DFT results

When Cu3AsS4 (P-43m) is calculated with optB88-vdW, the density of states within about 0.4 eV of the Fermi level is 0.356 states/eV per atom.